Computed values

rhombohedral LiMg6V6O13 in No. 148 by r²SCAN → formation energy -2.62 eV per atom
Cu6MnHfSb6F42 in R-3 by r²SCAN → formation energy -2.38 eV per atom
Cd23PtSe24 in C2/m, no spin by HSE → formation energy -0.59 eV per atom
rhombohedral CsIO3 in No. 160 by r²SCAN → formation energy -1.02 eV per atom; vs measured: CsIO3 (phase not stated): formation enthalpy = -525.9 kJ/mol (298 K)
MnTaTe in F-43m by r²SCAN → formation energy 0.02 eV per atom
rhombohedral CuGe6Te7 in No. 148 by r2SCAN+rVV10 → formation energy -0.04 eV per atom
orthorhombic NaErSiO4 in No. 62 by HSE → formation energy -3.10 eV per atom
monoclinic CsTe4 in No. 14 by r2SCAN+rVV10 → formation energy -0.44 eV per atom